Calculated properties

Crystal  Case  Method  Remark  Result
gas-phase reaction Al(CH3CH(CH2)CH3)2I → Al(CH3CH(CH2)CH3)2 + I  -  ωB97M(2)//PBE0-D3(BJ)  not checked against measurements  298 K enthalpy of reaction 371.8 kJ mol⁻¹
gas-phase reaction BMe2(StBu) → BMe2(SH) + Me2C=CH2  -  ωB97M-V//PBE0-D3(BJ)  not checked against measurements  molar enthalpy of reaction, Δ_rH_m, at 298 K 67.9 kJ mol⁻¹; ΔG (298 K, 1 bar) 14 kJ mol⁻¹; ΔG (500 K, 1 bar) -23 kJ mol⁻¹; ΔG (700 K, 1 bar) -59 kJ mol⁻¹
gas-phase reaction IrF6 + HCl → IrClF5 + HF  -  ωB97M-V//ωB97X-D3(BJ)  this method missed its lab check on transition metals' reaction enthalpies; strong spin-orbit coupling is left out  H(products) − H(reactants) at 298 K -28.1 kJ mol⁻¹; ΔG_rxn (100 °C, 1 bar) -33.2 kJ mol⁻¹; ΔG_rxn (200 °C, 1 bar) -34.6 kJ mol⁻¹; ΔG_rxn (300 °C, 1 bar) -36.1 kJ mol⁻¹; ΔG_rxn (400 °C, 1 bar) -37.6 kJ mol⁻¹
gas-phase addition of CH3OH to WO2Cl2 to form WO(CH3O)(OH)Cl2  -  PW6B95-D3(BJ)//ωB97X-D3(BJ)  not checked against measurements  H(products) − H(reactants) at 298 K -67.9 kJ mol⁻¹
the gas-phase reaction B(OtBu)3 → B(OH)(OtBu)2 + Me2C=CH2  -  r2SCAN-D4//PBE0-D3(BJ)  not checked against measurements  molar enthalpy of reaction, Δ_rH_m, at 298 K 59.5 kJ mol⁻¹
gas-phase reaction Al(CH3CH(CH3)O)(CH3)2 + Si(NH2)4 → Al(NHSi(NH2)3)(CH3CH(CH3)O)(CH3) + CH4  second reactant: a molecular model of an amino group; surface modeled: silicon nitride  PBE0-D3(BJ)//ωB97X-D3(BJ)  not checked against measurements; the new group bends back onto the metal, which a surface may not allow  H(products) − H(reactants) at 298 K -159.0 kJ mol⁻¹
gas-phase reaction NbCp(CO)4 → Nb(CO)4 + Cp  -  r2SCAN+rVV10//PBE0-D3(BJ)  not checked against measurements  298 K enthalpy of reaction 445.3 kJ mol⁻¹
gas-phase ligand exchange Ir(acac)(CO)2 + Al(C2H5)3 → Ir(C2H5)(CO)2 + Al(C2H5)2(acac)  acac: acetylacetonate  ωB97M-V//ωB97X-D3(BJ)  not checked against measurements  H(products) − H(reactants) at 298 K -102.4 kJ mol⁻¹; ΔG_rxn (100 °C, 1 bar) -99.8 kJ mol⁻¹; ΔG_rxn (200 °C, 1 bar) -99.5 kJ mol⁻¹; ΔG_rxn (300 °C, 1 bar) -99.4 kJ mol⁻¹; ΔG_rxn (400 °C, 1 bar) -99.3 kJ mol⁻¹
the gas-phase silylation TaF5 + SiH4 → Ta(SiH3)F4 + HF  -  PW6B95-D3(BJ)//ωB97X-D3(BJ)  not checked against measurements  H(products) − H(reactants) at 298 K 168.9 kJ mol⁻¹
gas-phase reaction Zn(C2H5)I → ZnHI + C2H4  -  ωB97M(2)//PBE0-D3(BJ)  not checked against measurements  298 K enthalpy of reaction 110.5 kJ mol⁻¹
the gas-phase reaction InCl2(NiPr2) → InHCl2 + iPrN=CMe2  -  PBE0-D3(BJ)  not checked against measurements  molar enthalpy of reaction, Δ_rH_m, at 298 K 79.6 kJ mol⁻¹; entropy of reaction at 298 K and 1 bar 186 J/(mol K)
gas-phase reaction CH3NCHC(CH2)OH → CH3NCHCCH + H2O  -  r2SCAN+rVV10//PBE0-D3(BJ)  not checked against measurements  298 K enthalpy of reaction 177.2 kJ mol⁻¹
gas-phase oxidative-addition pathway from RhCl(PF3)2 + SiH4 to RhH(SiH3)Cl(PF3)2  -  PBE0-D3(BJ)//ωB97X-D3(BJ)  the same calculation in ωB97M-V missed its lab check on transition metals' reaction enthalpies  H(products) − H(reactants) at 298 K -88.1 kJ mol⁻¹
gas-phase reaction tmeda → 2 CH3N(CH2)CH3  tmeda: tetramethylethylenediamine  r2SCAN+rVV10//PBE0-D3(BJ)  not checked against measurements  298 K enthalpy of reaction 265.7 kJ mol⁻¹
the gas-phase ligand exchange IrF6 + Zn(C2H5)2 → Ir(C2H5)F5 + Zn(C2H5)F  -  r2SCAN-D4//ωB97X-D3(BJ)  not checked against measurements; strong spin-orbit coupling is left out  H(products) − H(reactants) at 298 K -128.9 kJ mol⁻¹
gas-phase oxidative-addition pathway from Pt(CH3)2 + H2O to PtH(CH3)2(OH)  -  r2SCAN-D4//ωB97X-D3(BJ)  the same calculation in ωB97M-V missed its lab check on transition metals' reaction enthalpies  H(products) − H(reactants) at 298 K -14.2 kJ mol⁻¹
gas-phase reaction AlMe3 + H2O → AlMe2(OH) + CH4  -  r2SCAN-D4//PBE0-D3(BJ)  not checked against measurements  molar enthalpy of reaction, Δ_rH_m, at 298 K -148.4 kJ mol⁻¹
the gas-phase reaction Si(CH3)3(OC(CF3)(CHC(CF3)(O))) → Si(CH3)2(OC(CF3)(CHC(CF3)(O))) + CH3  -  CCSD(T)//PBE0-D3(BJ)  -  298 K enthalpy of reaction 147.8 kJ mol⁻¹
gas-phase reaction SiI4 + HF → SiFI3 + HI  -  PBE0-D3(BJ)  -  molar enthalpy of reaction, Δ_rH_m, at 298 K -40.5 kJ mol⁻¹; entropy of reaction at 298 K and 1 bar 19 J/(mol K)
gas-phase reaction Al(CH3CH(CH2)CH3)Br2 → Al(CH3CH(CH2)CH3)Br + Br  -  RPBE//PBE0-D3(BJ)  not checked against measurements  298 K enthalpy of reaction 381.5 kJ mol⁻¹
gas-phase reaction Ir(Me-amd)(C2H4)2 + NH3 → Ir(NH2)(C2H4)2 + HMe-amd  Me-amd: N,N'-dimethylacetamidinato  ωB97M-V//PBE0-D3(BJ)  not checked against measurements  molar enthalpy of reaction, Δ_rH_m, at 298 K 140.8 kJ mol⁻¹; ΔG (298 K, 1 bar) 130 kJ mol⁻¹; ΔG (500 K, 1 bar) 120 kJ mol⁻¹; ΔG (700 K, 1 bar) 110 kJ mol⁻¹
gas-phase reaction Nb(CH3)3Cl2 → Nb(CH2)(CH3)Cl2 + CH4  -  optB88-vdW//PBE0-D3(BJ)  not checked against measurements  298 K enthalpy of reaction 33.8 kJ mol⁻¹
the gas-phase reaction SiH3OCH(CH3)2 → CH3CHCH2 + SiH3OH  -  optB88-vdW//PBE0-D3(BJ)  not checked against measurements  298 K enthalpy of reaction 60.5 kJ mol⁻¹
gas-phase reaction Rh(iPr-amd)(chd) + NH3 → Rh(NH2)(chd) + HiPr-amd  chd: 1,3-cyclohexadiene, iPr-amd: N,N'-diisopropylacetamidinato  PBE0-D3(BJ)  not checked against measurements  molar enthalpy of reaction, Δ_rH_m, at 298 K 105.9 kJ mol⁻¹; entropy of reaction at 298 K and 1 bar 48 J/(mol K)
gas-phase reaction vtms → SiH(CH3)3 + C2H2  vtms: vinyltrimethylsilane, SiC5H12  PBE0-D3(BJ)  not checked against measurements  298 K enthalpy of reaction 200.8 kJ mol⁻¹; entropy of reaction at 298 K and 1 bar 137 J/(mol K)
gas-phase reaction RhF3 + SiH4 → RhHF2 + SiH3F  -  ωB97M(2)//PBE0-D3(BJ)  not checked against measurements  molar enthalpy of reaction, Δ_rH_m, at 298 K -195.1 kJ mol⁻¹
gas-phase reaction GeBr4 + NH3 → GeBr3(NH2) + HBr  -  r2SCAN-D4//PBE0-D3(BJ)  not checked against measurements  molar enthalpy of reaction, Δ_rH_m, at 298 K 49.9 kJ mol⁻¹
gas-phase reaction SiMe3(NEtMe) → SiHMe3 + MeN=CHMe  -  PBE0-D3(BJ)  not checked against measurements  molar enthalpy of reaction, Δ_rH_m, at 298 K 133.1 kJ mol⁻¹; entropy of reaction at 298 K and 1 bar 164 J/(mol K)
silylation channel of the gas-phase Si(CH3)4 + Si2H6 reaction leading to CH3Si(CH3)2SiH3 + SiH3CH3  -  PBE0-D3(BJ)//ωB97X-D3(BJ)  not checked against measurements  H(products) − H(reactants) at 298 K 7.4 kJ mol⁻¹
gas-phase reaction Si(nBu)F3 → SiHF3 + C4H8  C4H8: 1-butene  ωB97M(2)//PBE0-D3(BJ)  not checked against measurements  molar enthalpy of reaction, Δ_rH_m, at 298 K 135.7 kJ mol⁻¹
gas-phase reaction BiH2(NiPr2) → BiH3 + iPrN=CMe2  -  ωB97M(2)//PBE0-D3(BJ)  not checked against measurements  molar enthalpy of reaction, Δ_rH_m, at 298 K 37.0 kJ mol⁻¹
gas-phase reaction SiH2Cl2 + H2O2 → SiH2ClOOH + HCl  -  PW6B95-D3(BJ)//ωB97X-D3(BJ)  -  H(products) − H(reactants) at 298 K 2.0 kJ mol⁻¹